According to r²SCAN+rVV10, Gd2GeI2 (space group P-3m1) has a magnetic moment of 0.00 μB/atom. At the DFT-r2SCAN level, Au5Ba(10-10) surface (space group P6/mmm) shows an E_surf of 0.76 J/m². At the Quantum ESPRESSO (PBE, equivalent core) level, the Si–Si dimer with HS– on the left atom and –OCH3 on the right under −0.5% applied strain shows a shift of the oxygen 1s core level of -0.21 eV and a Si 2p chemical shift for the left atom of 0.51 eV. At the DFT code (r²SCAN) level, Mg-doped AlSb (10^19.3 cm⁻³) grown at 900 °C with an anion share of 1 shows a base-10 logarithm of the hole concentration per cm³ of 19.30, a log10 of the solid solubility limit in atoms/cm³ of 20.13 and a chemical-potential supersaturation of -0.413 eV.